First-principles data

[HSE06 ΔSCF on r2SCAN+rVV10 geometries] clean amorphous InGaZnO4 surface, surface In atom (bonded to 3 O, and to O of the adsorbate; 1.5 Å below the adsorbate-free surface's top heavy atom) beside reacted H2O (split into OH (on Ga and In) and H (on O)), θ = 0.86 nm⁻² (remark: its lab check passed, but had no case like this; one small patch, and a learned potential made the glass; other products may be lower): In 3d5/2 binding energy shift relative to the substrate peak = 0.83 eV